First-principles data

| Crystal | Symmetry | Case | Theory | Result |
|---|---|---|---|---|
| TaCo2Ni | I-4m2, tetragonal | sheared by +1.5% between the [100] and [001] axes | SevenNet-l3i5 (machine-learned potential) | energy relative to the unstrained cell 0.710 meV/atom; shear stress 1.236 GPa |
| monoclinic silver antimony sulfide | C2/c, monoclinic | (100)-plane biaxial strain: +2.4%, cell clamped out of plane | DFT (PBEsol) | energy relative to the unstrained cell 5.797 meV/atom; mean in-plane stress, positive in tension 1.673 GPa |
| BaAuAg | C2/m, monoclinic | -1.5% uniaxial deformation along [100] | MACE-MPA-0 (machine-learned potential) | energy relative to the unstrained cell 0.869 meV/atom; uniaxial stress, positive in tension -0.612 GPa |
| In2Ga3P4As | Cm, monoclinic | -1% uniaxial deformation along [100] | DFT (r2SCAN) | energy relative to the unstrained cell 0.995 meV/atom; uniaxial stress, positive in tension -1.343 GPa |